Computed values

| Crystal | Case | Theory | Remark | Transition level above valence band of GaN (+2/0) [eV] |
|---|---|---|---|---|
| Se at the site of a nitrogen dangling bond with three Ga neighbours, near the interface of SiO2 grown on the polar faces of GaN | 1.0 Å from the SiO2/N-face GaN(000-1) interface (interface 2), on the GaN side | HSE06 | one site in one model; includes a wider rearrangement of the stack; its depth differs with its charge; this method missed its lab check | 0.43 |